Calculated properties

- Nb8As3P5 [Pmm2, no. 25], Ta_Nb (site 8 of 8), 12.5% Ta: r2SCAN+SOC density of states within about 0.4 eV of the Fermi level 0.236 states/eV per atom
- Cu2Ni3Ca [P6/mmm, no. 191], Au_Ni, 1 in 18: HSE density of states within about 0.4 eV of the Fermi level 0.408 states/eV per atom
- Ag3Pd3Ca2SrBa3 [C2, no. 5]: r2SCAN+D3(BJ) formation energy -0.40 eV per atom
- SrCa2Cu2 [P4/mbm]: HSE density of states within about 0.4 eV of the Fermi level 0.589 states/eV per atom
- Pt2HfO6 [P-31m, no. 162], (10-11) surface plane, 12.5 Å film: vdW-DF3-opt2 calculated band gap 0.23 eV
- Sr2SiO4 [Fddd]: r²SCAN shear modulus (Hill average) 30.40 GPa, Young's modulus (Hill average) 82.24 GPa, Poisson's ratio (Hill average) 0.353, longitudinal speed of sound in a polycrystal 5.651 km/s, transverse speed of sound in a polycrystal 2.697 km/s, elastic Debye temperature 364.8 K
- Pb6AgBa [P4/mmm, no. 123]: BEEF-vdW density of states within about 0.4 eV of the Fermi level 0.403 states/eV per atom
- RhCo3Sb12 [R-3]: LC-ωPBE calculated widest gap near the Fermi level 4.066 eV, calculated gap between filled and empty levels 4.066 eV
- potassium hexafluoroarsenate(V) [C2/m, no. 12], (0 1 0) surface plane, 11.5 Å film: HISS electron affinity 2.61 eV
- La3P2 [R-3m, no. 166], Va_P^{0}, 35-atom cell: r²SCAN mean outward shift of the defect site's first shell of neighbours 0.037 Å, largest shift of a host atom 0.046 Å
- TaNb2CN2 [P-6m2], Zr substituting for Nb (next to 3 C and 3 N), 1 in 16: r2SCAN+SOC density of states within about 0.4 eV of the Fermi level 0.328 states/eV per atom
- Cu5Ge [C2/m, no. 12], Va_Cu^{0} (site 1 of 3), 36-atom cell, Cu-rich: r²SCAN formation energy 0.85 eV